DFT results

According to DD-PBE0 on HSE06 geometries, a defect pair of a boron substitutional on gallium and a gallium-site vacancy (BGa–VGa) in wurtzite GaN (P6₃mc) (charge -1, spin 1, about C1 symmetry, nucleus: Ga with 4 N at 1.92 to 1.99 Å, 3.62 Å from the atom with the most spin) has a nuclear quadrupole coupling constant (NQCC) of gallium-69 of 16.6 MHz and an atomic spin population (Voronoi partitioning) of -0.005 electrons.